Calculated properties

## reaction AlH2(hfac)* → AlH2* + hfac* on Al/Cu-terminated θ-CuAl2(101), hfac: hexafluoroacetylacetonate
harmonic transition-state theory on r²SCAN+rVV10//rev-vdW-DF2 results
remark: the same calculation in rev-vdW-DF2 missed its lab check on barriers; the saddle has no imaginary mode on a rigid slab; the surface itself rearranges; the barrier may be too low, as DFT didn't follow the whole path; DFT didn't follow the whole path
log10(k_f/s⁻¹) at 200 °C: -3.2
log10(k_f/s⁻¹) at 300 °C: -0.4
log10(k_f/s⁻¹) at 400 °C: 1.7
log10 of the reactive sticking probability at 300 °C: 0.0

## isolated Mg adatom on Cl-passivated Si(111) with one Cl per top-layer Si atom
r²SCAN+rVV10 results
remark: the adatom is metastable, as it's lower once it enters or rearranges the surface
minimum adatom–Cl distance in the ground-state adsorption geometry: 2.37 Å
height above the topmost atom of the clean surface at the most stable adsorption site: -0.48 Å
Bader charge in the most favourable adsorption site: 1.68 e
adatom local spin magnetic moment, magnitude, by Hirshfeld analysis at the energetically most favorable site: 0.00 Bohr magnetons

## In-Ga-O in the amorphous phase (In:Ga at. ratio 1:1), O atom (bonded to 2 In and 1 Ga; 3.27 Å from the defect) at an O vacancy (charge 0; the missing O was bonded to 1 In and 2 Ga; nearest metals In at 1.5 Å, Ga at 1.8 Å, Ga at 2.5 Å, Ga at 3.0 Å and Ga at 3.6 Å)
r2SCAN meta-GGA results
remark: such values missed their lab check; a learned potential made the glass
electric quadrupole coupling constant C_Q of the O-17 nucleus: 4.71 MHz
EFG asymmetry parameter η: 0.51

## magnesium monoxide (Fm-3m, no. 225), Ag_Mg, charge +2, spin 1/2, about D4h symmetry, nucleus: Mg with 6 O at 2.05 to 2.17 Å, 3.03 Å from the atom with the most spin, mean of 8 alike
HSE06 hybrid DFT results
remark: the sign means little, as η is near 1
²⁵Mg nuclear quadrupole coupling constant: -2.11 MHz
EFG asymmetry parameter η: 0.99

## AlSb (F-43m) with C on 3.12% of the Sb sites (5.4×10²⁰ cm⁻³), periodic array of neutral dopants, at the undoped r2SCAN+rVV10 lattice, no spin-orbit coupling
LAK on r²SCAN geometries results
remark: the same calculation in HSE06 missed its lab check
calculated Δ(E_C − E_V) of the pristine host with the same density p of jellium-compensated holes: 0.014 eV
hole optical mass in the jellium-doped pure host at equal carrier density: 0.422 m0
bare plasma frequency ω_p of the pristine host at equal hole density in a uniform neutralising background: 1.32 eV

## β-Si3N4(0001) facet functionalized with F at 6.0/nm² and NH at 6.0/nm², ligand transfer F* + Ga(NMe2)3 → NMe2* + GaF(NMe2)2, which hands NMe2 to a top Si atom (originally bonded to 3 N and 1 F), periodic surface cell, 1.50 nm² in area
r²SCAN+rVV10 results
ZPE correction to the activation energy from the adsorbed state: 0.06 eV
ΔZPE‡ (separated reactants → TS): 0.06 eV
ZPVE correction to the adsorption energy before reaction: 0 eV
difference in zero-point vibrational energy between the separated products and the separated reactants: 0.03 eV

## co-substituted B/Sc pair on two Ga sites at the 180° ferroelectric domain wall parallel to (21-30) in wurtzite GaN, kinked IDB*, kink spacing 2½ cells, migrating by kink motion, charge state 0, defect at fractional coordinates (0.333, 0.667, 0) and (-0.667, -0.333, 0) of the nonpolar parent cell, one defect per 87 Å² of wall
HSE06 on r²SCAN+rVV10 geometries results
remark: not checked against measurements
overall migration barrier of the domain wall past the defect in the easier direction: 1.485 eV
overall barrier to wall passage through the defect, higher-barrier direction: 1.485 eV
domain-wall motion barrier without the defect, for the same wall area: 1.137 eV

## gaseous PtHMe3, name: hydridotrimethylplatinum
G0W0@ωB97X-D3(BJ)//ωB97X-D3(BJ) results
remark: not checked against measurements
electron binding energy of occupied level 7, numbered downward from the highest with degenerate levels taken together: 13.0 eV
electron binding energy of occupied level 8, numbered downward from the highest with degenerate levels taken together: 14.3 eV
electron binding energy of occupied level 9, numbered downward from the highest with degenerate levels taken together: 14.9 eV
electron binding energy of occupied level 10, numbered downward from the highest with degenerate levels taken together: 15.3 eV
electron binding energy of occupied level 11, numbered downward from the highest with degenerate levels taken together: 21.0 eV
electron binding energy of occupied level 12, numbered downward from the highest with degenerate levels taken together: 22.6 eV

## parallel bilayer of GaSe-type InTe midway between AbbA BccB and AbbA CaaC stacking, stacking order: bottom → top, anions: uppercase
optB86b-vdW results
remark: not checked against measurements; sensitive to the choice of valence shells
sliding energy measured from the AbbA BccB registry: 25.51 meV per unit cell
van der Waals gap (distance between facing atomic planes): 3.399 Å

## freestanding (010)-oriented nonpolar Pbcn ZrO2 thin film with a thickness of 8 cation layers, orientation given in the axes of a 5.0 × 5.6 × 5.2 Å cell, both faces clean
HSE06 on r²SCAN+rVV10 geometries results
remark: not checked against measurements; the Pbcn crystal isn't quite a minimum; it may have no barrier to the lower form; only metastable; the k-mesh can miss a band edge
mean IE of the two faces: 5.21 eV
electron affinity referenced to the mean vacuum level of the two surfaces: 1.25 eV
calculated E_gap (counting any surface states): 4.0 eV

## amorphous oxide with a metal composition of In:Ga:Zn = 3:1:2, O atom (neighbours Ga at 1.92 Å (which has 5 O), Zn at 2.07 Å (4 O), In at 2.12 Å (4 O), Zn at 2.25 Å (5 O); 3.31 Å from the defect) at an O vacancy (charge 0; the missing O was bonded to 3 In; nearest metals In at 1.9 Å, In at 1.9 Å, In at 2.3 Å, Zn at 3.5 Å and Zn at 3.5 Å)
LAK on r²SCAN geometries results
remark: such values missed their lab check; a learned potential made the glass; the sign means little, as η is near 1
electric quadrupole coupling constant C_Q of the O-17 nucleus: 3.26 MHz
EFG asymmetry parameter η: 0.83

## TiRu (Pm-3m, no. 221), Cl_i, P_HCl = P_H2 = 1 bar, solid solution only, compounds not considered
r2SCAN meta-GGA results
remark: not checked against measurements
log₁₀ c_eq (dissolved Cl atoms per host atom, T = 100 °C): -87.2
log₁₀ c_eq (dissolved Cl atoms per host atom, T = 400 °C): -50.7
log₁₀ c_eq (dissolved Cl atoms per host atom, T = 800 °C): -33.7

## reactant adduct in the vapor-phase protolysis step Sn(CH3)3F + HF → Sn(CH3)2F2 + CH4, in the singlet electronic state
PW6B95-D3(BJ)//ωB97X-D3(BJ) results
remark: not checked against measurements
298 K enthalpy referenced to the isolated reactants: -41.1 kJ/mol

## hafnium(IV) oxide (Pca21, no. 29), W_Hf, charge -3, spin 1/2, about C1 symmetry, nucleus: W with 5 O at 2.03 to 2.32 Å and 1 Hf at 2.92 Å, part of the defect and with the most spin
DD-PBE0 on HSE06 geometries results
remark: transition-metal guests' couplings missed their lab check; much of the isotropic part may be the PAW potential's error; the PAW potential made test molecules' isotropic parts too large; the electron may be partly the host's own; the orbital term is left out, and may be large; the isotropic part lacks core polarization
isotropic hyperfine parameter a for ¹⁸³W: -97.5 MHz

## amorphous GeS2, reaction Ge-S + HCl → Ge-Cl + H-S of one molecule with one Ge-S bond, at one 2.14 Å bond picked for a low product, with the attacked Ge bonded to 3 S, and the leaving S to 2 Ge at an angle of 104° to the bond, before the molecule comes
r²SCAN+rVV10 results
remark: a learned potential made the glass
net atomic charge on the attacked Ge (Bader): 1.31 e
Bader charge on the leaving S atom: -0.64 e

## the aqueous oxidation of the Si-Si bond of SiH(OH)-Si on an edge of a ten-atom cage cut from silicon and capped with H, as on a (100) face (a cluster model of silicon) by H2O2 with HCl, 3 further explicit waters, etchant at 1 mol/L, its parts already together, multistep oxidation
LC-ωPBE-D3(BJ)/SMD//B3LYP-D4 results
remark: this method missed its lab check
Gibbs free energy of the reactant complex relative to the separated reactants at 25 °C: 19.5 kJ/mol
ΔG_IM relative to the sum of the isolated reactants (adduct intermediate, T = 25 °C): 46.6 kJ/mol
TS2 free energy at 25 °C referenced to infinitely separated reactants (Si-O bond making, Si-Si and O-O bond breaking, 2 H transfers): 113.7 kJ/mol
G_rel of the product complex (25 °C, reference: infinitely separated reactants): -485.0 kJ/mol

## hydroxylated α-cristobalite SiO2(101) (single silanols, 4.9 OH/nm²), reaction O-Sn(tBu)(NMe2)2* + NH3 → O-Sn(tBu)(NH2)(NMe2)* + HNMe2 (co-reactant's ligand exchange; following O-H* + Sn(tBu)(NMe2)3 → O-Sn(tBu)(NMe2)2* + HNMe2; the grafted Sn is bonded to one O of the surface), simulation box cross-sectional area: 1.63 nm2
rev-vdW-DF2//r²SCAN+rVV10 results
remark: not checked against measurements
binding energy of the reactant to the surface (negative if bound): -0.63 eV
reaction energy from separated reactants to separated products: 0.02 eV
reaction energy ΔE from non-interacting reactants to adsorbed products, desorption not included: -0.38 eV
ΔE_des (gaseous product): 0.40 eV

## amorphous In-Ga-Zn oxide (In:Ga:Zn = 4:2:3), In atom (with a share of the trapped electrons; neighbours O at 2.18, 2.19, 2.20 and 2.30 Å; nearest metal In at 3.03 Å; 1.41 Å from the defect) at an O vacancy with one H 3.4 Å away (charge -1; as H on metal; the missing O was bonded to 1 In, 1 Ga and 2 Zn; the metals nearest to the vacant site are In at 1.4 Å, In at 2.1 Å, In at 2.1 Å, Zn at 3.0 Å and Ga at 3.4 Å)
LAK ΔSCF on r²SCAN geometries results
remark: not checked against measurements; a learned potential made the glass; metals trap two of the electrons, and in HSE06 such forms are almost never as stable as charge +1; without the cell's charged background, about 0.2 eV higher per unit of positive charge
In 3d XPS binding energy shift vs. the mean over In atoms in the defect-free film: -0.41 eV

## In-Ga-O in the amorphous phase (In:Ga at. ratio 1:5), Ga atom (bonded to 5 O; to 4 O without the defect; 3.57 Å from the defect) at an O vacancy with two H 3.9 and 4.1 Å away (charge 0; as two H on metals; the missing O was bonded to 3 Ga; the metals nearest to the vacant site are Ga at 2.1 Å, Ga at 2.1 Å, Ga at 2.8 Å, Ga at 2.9 Å and Ga at 2.9 Å)
r2SCAN meta-GGA results
remark: such values missed their lab check; a learned potential made the glass; includes a lasting rearrangement of the glass
C_Q(⁷¹Ga): -21.8 MHz
EFG asymmetry parameter η: 0.08

## adsorbed CHC(O)CC(CH)O on Ir(100)
rev-vdW-DF2 results
remark: this method missed its lab check
ΔE_form with CH4, H2O and H2 gases as the energy reference: 5.16 eV

## copper (Fm-3m, no. 225), (100) cleavage through a layer of interstitial N, N areal density 3.92 nm⁻², i.e. 1 per 4 in-plane primitive cells, uncharged cell, interlayer spacing 1.79 Å at the cut
PBEsol on rescaled r²SCAN geometries results
remark: not checked against measurements
W_sep(with N) − W_sep(pure) per N atom for rigid cleavage: -1.46 eV
rigid-block cohesive strength estimated at the separation of maximum traction in r2SCAN: 20.3 GPa
relative change in maximum cleavage stress with respect to the pristine crystal, estimated at the separation where the r²SCAN traction peaks: -18.4 %

## Mg-substituted polar orthorhombic HfO2 with Mg on 6.25% of cation sites and 3.12% of the O sites vacant to compensate it, (111) thin film, in-plane biaxial strain -2%, one Hf30Mg2O62 quasirandom supercell, homogeneous ferroelectric switching along the Pbcm path in which O²⁻ penetrates the cation planes
r²SCAN+rVV10 results
mean displacement of the anion sublattice relative to the cation sublattice: 0.714 Å
average dynamical charge per anion along the switching path: -2.00 e

## In-Zn-O in the amorphous phase (In:Zn at. ratio 2:1), In atom (bonded to 5 O; 3.41 Å from the defect) at an O vacancy with one H 2.7 Å away (charge -1; as H on metal; the missing O was bonded to 3 In and 1 Zn; the metals nearest to the vacant site are In at 1.5 Å, In at 2.1 Å, Zn at 2.2 Å, In at 2.4 Å and In at 3.7 Å)
r2SCAN meta-GGA results
remark: not checked against measurements; a learned potential made the glass; it may ionize in a larger cell; metals trap two of the electrons, and in HSE06 such forms are almost never as stable as charge +1; without the cell's charged background, about 0.2 eV higher per unit of positive charge; with the core hole its sign may differ
initial-state ΔBE(In 1s) vs. the In mean in the defect-free film: -0.32 eV
initial-state contribution to the In 1s binding energy shift, referenced to the same atom with no defect present: 0.02 eV

## added bromine atom in amorphous Ti37Al27C36, in one cell, at the most stable site, with nearby atoms Al 2.47, Al 2.76, Ti 2.77, Ti 2.77, Ti 2.87 Å away
r2SCAN meta-GGA results
remark: a most stable site has a host atom moved to another place, and a lower one may have been missed; a learned potential made the glass
Br vibrational frequency (frozen host, lowest of three modes): 110 1/cm
intermediate of the three vibrational eigenfrequencies of the Br atom in a static host: 137 1/cm
highest of the three normal-mode frequencies of bromine in a rigid host: 169 1/cm

## a Ge vacancy with added 3 H near the interface of pseudomorphic Si0.5Ge0.5 on Si(001), 3.5 Å into the Si0.5Ge0.5 from interface 1
HSE06 hybrid DFT results
remark: one site in one model; not checked against measurements
binding energy (positive if bound) relative to 3 separate atoms of interstitial H 8.1 Å into the Si0.5Ge0.5 (Fermi level at mid-gap of Si0.5Ge0.5): 5.85 eV
binding energy (positive if bound) relative to 3 separate atoms of interstitial H 8.1 Å into the Si0.5Ge0.5 (Fermi level at the CBM of Si0.5Ge0.5): 4.43 eV

## cobalt disilicide (Fm-3m, no. 225), random distribution of Cu on the Co sublattice, 17% of Co sites, equivalent to 5.8 per 100 total lattice sites
GGA-PBEsol results
density of states at the Fermi level: 0.24 states/(eV atom)

## HfSiO4 (I41/amd), B on Si's site next to P on Si's site, charge 0, Cs symmetry, local vibrational mode: the highest of 6
HSE06 at r²SCAN's lattice results
remark: its lab check passed, but had no case like this; may lie within the host's longitudinal optical band
wave number within the harmonic approximation: 1149 1/cm

## reaction Ni(EtCp)2(g) + 7 N2H4(g) → Ni(s) + 14 HCN(g) + 16 H2(g)
ωB97M-V with measured sublimation enthalpies results
remark: this method missed its lab check
enthalpy of reaction at 298 K: 11.88 eV

## amorphous oxide with a metal composition of In:Ga:Zn = 1:3:6, O atom (bonded to 1 Ga and 3 Zn at 1.89 to 2.12 Å), defect-free quenched configuration #8
LAK on r²SCAN geometries results
remark: such values missed their lab check; a learned potential made the glass; the sign means little, as η is near 1
electric quadrupole coupling constant C_Q of the O-17 nucleus: 3.31 MHz

## gallium monophosphide (F-43m, no. 216), P-site S at the 30° Ga-core Shockley partial, Burgers vector 1/6⟨112⟩, line along ⟨110⟩, glide plane (111), core structure: glide set, with its core atoms paired along the line, one defect per 15.4 Å of line
HSE06 on r²SCAN geometries results
remark: the same calculation in r2SCAN missed its lab check in Si; includes the potential of a charged line, which depends on the cell
dislocation binding energy for a Fermi level 0.71 eV above the valence band maximum, positive if attractive: 0.42 eV
dislocation binding energy for a Fermi level 1.96 eV above the valence band maximum, positive if attractive: 0.42 eV

## interstitial H in non-crystalline In-Ti oxide of metal ratio In:Ti = 5:1, averaged over samples, E_F at the CBM, relative to ½H2
DD-PBE0 results
remark: a learned potential made the glass; not checked against measurements; single trapped electrons weren't searched, and may be lower in hybrids
E_f at the most stable site (q = +1): -0.82 eV
formation energy at the most stable site in charge state -1 (hydride only at charge -1): 0.40 eV

## the gas-phase protolysis RuCl4 + (CH3)2NNH2 → Ru(CH3N(CH3)NH)Cl3 + HCl
transition-state theory with Eckart tunneling on ωB97M-V//ωB97X-D3(BJ) results
remark: this method missed its lab check on rates; in ωB97M-V at 300 °C it's limited by collisions, so only an upper bound; a ground state's spin is unsure; overstated, as the saddle lies below the reactants
log10 of the per-collision reaction probability at 100 °C in the high-pressure limit: 0.0
log10 of the per-collision reaction probability at 200 °C in the high-pressure limit: 0.0
log10 of the per-collision reaction probability at 300 °C in the high-pressure limit: -0.2
log10 of the per-collision reaction probability at 400 °C in the high-pressure limit: -0.8